DFT results

Ba4PtSI2 (No. 10) was studied in DFT (PBEsol), where its atomic volume equals 36.9 Å^3/atom.

Within PET-OMat-S (machine-learned potential), LaPtGaN (No. 129) is found to have a ΔH_f of -1.02 eV per atom.